{"compound": "short-circuited Ru(0001)/HfO2(100)/Ru(0001) capacitor with a tetragonal (P42/nmc) film", "system": "8 cation planes thick, clamped to the polar phase's lattice, pseudocubic indices, fourfold axis in the plane along the polar phase's long axis, hcp Ru strained to fit the film, abrupt single-domain model", "method": "PBEsol with a finer k-mesh on r2SCAN+rVV10 geometries", "remark": "not checked against measurements; the electrode is strained by up to 6.4%; the film's middle turned polar", "relative energy E_rel (reference: same electrode/film/electrode stack with a polar film) [meV per formula unit]": 65}